Computed values

amorphous In-Ga-Zn-O (In:Ga:Zn = 1:1:4), In atom (bonded to 6 O at 2.16 to 2.36 Å), quenched structure 4, no defects by LAK on r²SCAN geometries (remark: such values missed their lab check, which had only other elements; a learned potential made the glass) => ¹¹⁵In quadrupolar coupling constant C_Q 179 MHz
a-InGaZnO4 at a low density of 5.53 g/cm³, In atom (bonded to 6 O; 3.62 Å from the defect) at an O vacancy holding two H (charge +2; as one H on metal and a hydroxyl; the missing O was bonded to 2 In and 2 Zn; nearest metals In at 1.9 Å, In at 2.1 Å, Zn at 2.4 Å, Zn at 3.1 Å and Ga at 3.6 Å) by LAK on r²SCAN geometries (remark: such values missed their lab check, which had only other elements; a learned potential made the glass) => ¹¹⁵In quadrupolar coupling constant C_Q 121 MHz
amorphous In-Ga-Zn-O (In:Ga:Zn = 3:1:2), In atom (bonded to 6 O; 3.42 Å from the defect) at an O vacancy (charge +2; the missing O was bonded to 3 In and 1 Zn; nearest metals Zn at 1.9 Å, In at 2.3 Å, In at 2.4 Å, In at 2.6 Å and In at 3.4 Å) by HSE06 on r²SCAN geometries (remark: such values missed their lab check, which had only other elements; a learned potential made the glass; includes a lasting rearrangement of the glass) => ¹¹⁵In quadrupolar coupling constant C_Q 250 MHz
amorphous-phase In2O3, In atom (neighbours O at 2.12, 2.16, 2.17, 2.20 and 2.33 Å; H at 1.90 Å; nearest metal In at 3.21 Å; 1.9 Å from the defect) at an O vacancy holding two H (charge 0; as two H on metals; the missing O was bonded to 4 In; nearest metals In at 2.0 Å, In at 2.2 Å, In at 2.3 Å, In at 2.6 Å and In at 3.7 Å) by LAK on r²SCAN geometries (remark: such values missed their lab check, which had only other elements; a learned potential made the glass) => ¹¹⁵In quadrupolar coupling constant C_Q 137 MHz, asymmetry parameter η of the electric field gradient tensor 0.03
non-crystalline In-Ga oxide of metal composition In:Ga = 3:1, In atom (bonded to 5 O and 1 H; to 5 O without the defect; 1.97 Å from the defect) at an O vacancy holding one H (charge +1; as H on metal; the missing O was bonded to 3 In and 1 Ga; nearest metals In at 2.0 Å, In at 2.2 Å, In at 2.3 Å, Ga at 2.9 Å and In at 3.7 Å) by HSE06 on r²SCAN geometries (remark: such values missed their lab check, which had only other elements; a learned potential made the glass) => ¹¹⁵In quadrupolar coupling constant C_Q 210 MHz
amorphous In-Ga-Zn oxide (In:Ga:Zn = 10:1:1), In atom (bonded to 5 O at 1.99 to 2.26 Å), defect-free, quenched sample 4 by LAK on r²SCAN geometries (remark: such values missed their lab check, which had only other elements; a learned potential made the glass) => ¹¹⁵In quadrupolar coupling constant C_Q -258 MHz
amorphous In-Ga-Zn-O (In:Ga:Zn = 4:1:1), In atom (bonded to 6 O at 2.11 to 2.47 Å), quenched structure 1, no defects by LAK on r²SCAN geometries (remark: such values missed their lab check, which had only other elements; a learned potential made the glass) => ¹¹⁵In quadrupolar coupling constant C_Q -180 MHz
amorphous In-Ga oxide (In:Ga = 1:1), In atom (bonded to 6 O at 2.07 to 2.45 Å), defect-free, quenched sample 2 by r²SCAN with semicore states (remark: such values missed their lab check, which had only other elements; a learned potential made the glass) => ¹¹⁵In quadrupolar coupling constant C_Q -244 MHz
non-crystalline In-Zn oxide of metal composition In:Zn = 1:2, In atom (bonded to 6 O; 3.35 Å from the defect) at interstitial H (charge +1; as a hydroxyl; nearest metals Zn at 2.5 Å, Zn at 2.6 Å, In at 2.6 Å, In at 2.6 Å and Zn at 2.8 Å) by r²SCAN (remark: such values missed their lab check, which had only other elements; a learned potential made the glass) => ¹¹⁵In quadrupolar coupling constant C_Q 288 MHz, asymmetry parameter η of the electric field gradient tensor 0.45
amorphous In-Ga-Zn-O (In:Ga:Zn = 2:2:1), In atom (bonded to 5 O; 3.25 Å from the defect) at interstitial H (charge -1; as a hydroxyl; nearest metals Ga at 2.3 Å, In at 2.7 Å, Ga at 2.9 Å, In at 2.9 Å and Ga at 2.9 Å) by LAK on r²SCAN geometries (remark: such values missed their lab check, which had only other elements; a learned potential made the glass; metals trap two of the electrons, and in HSE06 such forms are almost never as stable as charge +1; the sign means little, as η is near 1) => ¹¹⁵In quadrupolar coupling constant C_Q 143 MHz
amorphous In-Ga-Zn oxide (In:Ga:Zn = 2:3:1), In atom (neighbours O at 2.07, 2.08, 2.11, 2.20, 2.27 and 2.35 Å; nearest metal In at 3.03 Å; 3.05 Å from the defect) at interstitial H (charge +1; as a hydroxyl; nearest metals In at 2.7 Å, In at 2.8 Å, In at 2.9 Å, In at 2.9 Å and In at 3.0 Å) by LAK on r²SCAN geometries (remark: such values missed their lab check, which had only other elements; a learned potential made the glass) => ¹¹⁵In quadrupolar coupling constant C_Q 190 MHz, asymmetry parameter η of the electric field gradient tensor 0.36
amorphous In-Ga-Zn-O (In:Ga:Zn = 2:1:1), In atom (bonded to 5 O; 3.61 Å from the defect) at an O vacancy (charge 0; the missing O was bonded to 4 In; nearest metals In at 1.7 Å, In at 1.9 Å, In at 2.4 Å, In at 2.7 Å and In at 3.6 Å) by LAK on r²SCAN geometries (remark: such values missed their lab check, which had only other elements; a learned potential made the glass) => ¹¹⁵In quadrupolar coupling constant C_Q 161 MHz
non-crystalline In-Ga oxide of metal composition In:Ga = 2:1, In atom (bonded to 6 O; 2.67 Å from the defect) at interstitial H (charge -1; as a hydroxyl; nearest metals Ga at 2.4 Å, In at 2.4 Å, Ga at 2.4 Å, In at 2.7 Å and Ga at 2.7 Å) by r²SCAN (remark: such values missed their lab check, which had only other elements; a learned potential made the glass; the structure isn't a minimum in HSE06; metals trap two of the electrons, and in HSE06 such forms are almost never as stable as charge +1) => ¹¹⁵In quadrupolar coupling constant C_Q -251 MHz, asymmetry parameter η of the electric field gradient tensor 0.36
non-crystalline In-Zn oxide of metal composition In:Zn = 2:1, In atom (bonded to 6 O at 2.10 to 2.36 Å), quenched structure 2, no defects by LAK on r²SCAN geometries (remark: such values missed their lab check, which had only other elements; a learned potential made the glass) => ¹¹⁵In quadrupolar coupling constant C_Q 208 MHz
amorphous In-Ga-Zn oxide (In:Ga:Zn = 4:2:3), In atom (bonded to 5 O at 2.12 to 2.16 Å) (the lower in coupling of 2 such), defect-free, quenched sample 6 by LAK on r²SCAN geometries (remark: such values missed their lab check, which had only other elements; a learned potential made the glass) => ¹¹⁵In quadrupolar coupling constant C_Q -123 MHz
amorphous In-Zn oxide (In:Zn = 1:1), In atom (bonded to 5 O at 2.08 to 2.42 Å), defect-free, quenched sample 2 by LAK on r²SCAN geometries (remark: such values missed their lab check, which had only other elements; a learned potential made the glass) => ¹¹⁵In quadrupolar coupling constant C_Q 173 MHz
non-crystalline In-Ga oxide of metal composition In:Ga = 1:2, In atom (bonded to 6 O; to 5 O without the defect; 3.58 Å from the defect) at interstitial H (charge -1; as a hydroxyl; nearest metals Ga at 2.3 Å, Ga at 2.5 Å, In at 2.7 Å, Ga at 2.9 Å and In at 3.1 Å) by LAK on r²SCAN geometries (remark: such values missed their lab check, which had only other elements; a learned potential made the glass; metals trap two of the electrons, and in HSE06 such forms are almost never as stable as charge +1) => ¹¹⁵In quadrupolar coupling constant C_Q -278 MHz
non-crystalline In-Zn oxide of metal composition In:Zn = 5:1, In atom (bonded to 5 O; 3.27 Å from the defect) at interstitial H (charge +1; as a hydroxyl; nearest metals In at 2.5 Å, In at 2.6 Å, In at 2.7 Å, In at 2.9 Å and In at 3.0 Å) by LAK on r²SCAN geometries (remark: such values missed their lab check, which had only other elements; a learned potential made the glass) => ¹¹⁵In quadrupolar coupling constant C_Q 360 MHz
amorphous In-Ga-Zn-O (In:Ga:Zn = 1:3:6), In atom (bonded to 6 O at 2.03 to 2.50 Å), quenched structure 4, no defects by r²SCAN (remark: such values missed their lab check, which had only other elements; a learned potential made the glass) => ¹¹⁵In quadrupolar coupling constant C_Q -378 MHz, asymmetry parameter η of the electric field gradient tensor 0.84
non-crystalline In-Zn oxide of metal composition In:Zn = 1:5, In atom (bonded to 5 O at 2.07 to 2.15 Å), quenched structure 2, no defects by LAK on r²SCAN geometries (remark: such values missed their lab check, which had only other elements; a learned potential made the glass) => ¹¹⁵In quadrupolar coupling constant C_Q 118 MHz
amorphous In-Zn oxide (In:Zn = 1:3), In atom (bonded to 5 O; 3.26 Å from the defect) at interstitial H (charge -1; as H on metal; nearest metals Zn at 1.7 Å, Zn at 1.7 Å, Zn at 2.5 Å, Zn at 2.7 Å and Zn at 2.8 Å) by r²SCAN (remark: such values missed their lab check, which had only other elements; a learned potential made the glass; usually not the lowest form at this charge) => ¹¹⁵In quadrupolar coupling constant C_Q -262 MHz, asymmetry parameter η of the electric field gradient tensor 0.14
amorphous In-Ga-Zn oxide (In:Ga:Zn = 5:1:6), In atom (bonded to 5 O at 2.08 to 2.29 Å) (the lower in coupling of 2 such), defect-free, quenched sample 1 by LAK on r²SCAN geometries (remark: such values missed their lab check, which had only other elements; a learned potential made the glass) => ¹¹⁵In quadrupolar coupling constant C_Q -183 MHz